Calculated properties

trigonal Al2PAs (P3m1), germanium on the aluminum site (site 3 of 6), 1 of 24 replaced | r²SCAN (remark: doubtful: the moment doesn't fit the electron count, so bands are partly filled on this k-mesh) | total spin moment per cell: 0.556 Bohr magnetons | largest atomic spin magnetic moment: 0.079 Bohr magnetons
trigonal Sn3S2Se4 (P-3m1), phosphorus on the sulfur site, with 12.5% phosphorus | rev-vdW-DF2 (remark: doubtful: the moment doesn't fit the electron count, so bands are partly filled on this k-mesh) | total spin moment per cell: 0.778 Bohr magnetons | largest atomic spin magnetic moment: 0.143 Bohr magnetons
inverse perovskite PbSr3O, neutral missing lead atom, 40-atom supercell | PBE0 | total spin moment per cell: 2 Bohr magnetons | largest atomic spin magnetic moment: 0.024 Bohr magnetons
cubic Tl2SiF6 (Fm-3m), neutral missing fluorine atom, 36-atom supercell | LAK | total spin moment per cell: 1 Bohr magnetons | largest atomic spin magnetic moment: 0.143 Bohr magnetons
trigonal GeSi3 (P3m1), neutral missing silicon atom (site 6 of 12), 48-atom supercell | GGA-PBE (remark: doubtful) | total spin moment per cell: 0.032 Bohr magnetons
hexagonal K3Cl2Br (P-6m2), neutral native bromine interstitial, 24-atom supercell | PW91 (remark: doubtful) | total spin moment per cell: 0.333 Bohr magnetons | largest atomic spin magnetic moment: 0.075 Bohr magnetons
zinc-blende AlP (F-43m), Te substituting for P, 1 in 16 | revPBE (remark: doubtful) | total spin moment per cell: 0.111 Bohr magnetons | largest atomic spin magnetic moment: 0.015 Bohr magnetons
monoclinic NbTa3O10 (Pm), nitrogen on the oxygen site (site 8 of 10), with 10% nitrogen | AM05 (remark: doubtful: the moment doesn't fit the electron count, so bands are partly filled on this k-mesh) | total spin moment per cell: 0.661 Bohr magnetons | largest atomic spin magnetic moment: 0.365 Bohr magnetons
monoclinic CsO3Cl (P21/m), selenium on the chlorine site, with 12.5% selenium | AM05 | total spin moment per cell: 1 Bohr magnetons | largest atomic spin magnetic moment: 0.248 Bohr magnetons
monoclinic InSc2Y3N6 (Pm), neutral missing yttrium atom (site 3 of 3), 24-atom supercell | GGA-PBE (remark: doubtful: the moment doesn't fit the electron count, so bands are partly filled on this k-mesh) | total spin moment per cell: 1.811 Bohr magnetons | largest atomic spin magnetic moment: 0.411 Bohr magnetons
rhombohedral Al3GaO6 (R-3), neutral missing aluminum atom (site 1 of 2), 40-atom supercell | r2SCAN+rVV10 | total spin moment per cell: 3 Bohr magnetons | largest atomic spin magnetic moment: 0.296 Bohr magnetons
monoclinic GeSi5N8 (Pm), aluminum on the silicon site (site 4 of 5), with 10% aluminum | LDA (remark: doubtful) | total spin moment per cell: 0.371 Bohr magnetons | largest atomic spin magnetic moment: 0.125 Bohr magnetons
orthorhombic InSc2N3 (Immm), neutral missing scandium atom, 30-atom supercell | rSCAN (remark: doubtful: the moment doesn't fit the electron count, so bands are partly filled on this k-mesh) | total spin moment per cell: 2.821 Bohr magnetons | largest atomic spin magnetic moment: 0.265 Bohr magnetons
cubic Al4Ni3Co (Im-3m), neutral missing aluminum atom, 32-atom supercell | GGA-PBEsol (remark: doubtful) | total spin moment per cell: 2.988 Bohr magnetons
monoclinic TiBr4 (C2/c), sulfur on the bromine site (1-fold site), with 12.5% sulfur | r²SCAN | total spin moment per cell: 1 Bohr magnetons | largest atomic spin magnetic moment: 0.305 Bohr magnetons
TaNbO5 (Pm), neutral H interstitial, 28-atom cell | GGA-PBE | total spin moment per cell: 1 Bohr magnetons
Ba2SrTi3O9 (Amm2), neutral Ti vacancy (site 1 of 3), 30-atom cell | GGA-PBE | total spin moment per cell: 3.999 Bohr magnetons | largest atomic spin magnetic moment: 0.376 Bohr magnetons
Cs2HfCl6 (Fm-3m), S substituting for Cl, 1 in 24 | vdW-DF-cx | total spin moment per cell: 1 Bohr magnetons | largest atomic spin magnetic moment: 0.823 Bohr magnetons
triclinic MoK2O4 (P-1), strontium on the potassium site (site 2 of 2), 1 of 8 replaced | r2SCAN+rVV10 | total spin moment per cell: 1 Bohr magnetons | largest atomic spin magnetic moment: 0.624 Bohr magnetons
GeSiO4 (Cmmm), Ag substituting for Si, 1 in 4 | GGA-PBEsol (remark: doubtful: the moment doesn't fit the electron count, so bands are partly filled on this k-mesh) | total spin moment per cell: 0.500 Bohr magnetons | largest atomic spin magnetic moment: 0.179 Bohr magnetons
rhombohedral Sc3InO6 (R3), lead on the indium site, 1 of 4 replaced | GGA-PBE | total spin moment per cell: 1 Bohr magnetons | largest atomic spin magnetic moment: 0.214 Bohr magnetons
hexagonal Y4Sb2S3 (P-6m2), germanium on the antimony site (site 1 of 2), with 25% germanium | GGA-PBEsol (remark: doubtful) | total spin moment per cell: 0.258 Bohr magnetons | largest atomic spin magnetic moment: 0.052 Bohr magnetons
Mg2ZnO3 (P-3m1), N substituting for O (next to 3 Mg and 3 Zn), under +3% of biaxial strain in the (0001) plane ({111} on the underlying cubic axes), 1 in 12 | LDA | total spin moment per cell: 1 Bohr magnetons | largest atomic spin magnetic moment: 0.527 Bohr magnetons
cubic Ge3N4 (I-43d), neutral missing nitrogen atom, 28-atom supercell | RPBE | total spin moment per cell: 0.913 Bohr magnetons | largest atomic spin magnetic moment: 0.108 Bohr magnetons
alpha-LiAlO2 (R-3m), neutral Al vacancy, 52-atom cell | GGA-PBEsol | total spin moment per cell: 3 Bohr magnetons | largest atomic spin magnetic moment: 0.318 Bohr magnetons
MgZn2O3 (P3m1), Au substituting for Mg, under +0.75% of biaxial strain in the (0001) plane ({111} on the underlying cubic axes), 1 in 4 | GGA-PBE | total spin moment per cell: 1 Bohr magnetons | largest atomic spin magnetic moment: 0.356 Bohr magnetons
low quartz (SiO2), nitrogen on the oxygen site, with 16.7% nitrogen | LDA | total spin moment per cell: 1 Bohr magnetons | largest atomic spin magnetic moment: 0.283 Bohr magnetons
Ga3PO7 (R3m), neutral Ga vacancy, 33-atom cell | GGA-PBE | total spin moment per cell: 3 Bohr magnetons | largest atomic spin magnetic moment: 0.385 Bohr magnetons
β-SiC, indium on the silicon site, 1 of 16 replaced | GGA-PBEsol (remark: doubtful) | total spin moment per cell: 0.261 Bohr magnetons | largest atomic spin magnetic moment: 0.019 Bohr magnetons
zinc-blende BP, silicon on the phosphorus site, 1 of 27 replaced | LDA (remark: doubtful) | total spin moment per cell: 0.003 Bohr magnetons | largest atomic spin magnetic moment: 0.000 Bohr magnetons
BiSbTe3, neutral Te-on-Sb antisite in a sheet, 20-atom cell | PBE+D3(BJ) (remark: doubtful) | total spin moment per cell: 0.333 Bohr magnetons | largest atomic spin magnetic moment: 0.117 Bohr magnetons
monoclinic Al3GaIn2N6 (Cm), neutral missing nitrogen atom (next to 2 Al, 1 Ga and 1 In), 36-atom supercell | GGA-PBEsol (remark: doubtful) | total spin moment per cell: 0.128 Bohr magnetons | largest atomic spin magnetic moment: 0.004 Bohr magnetons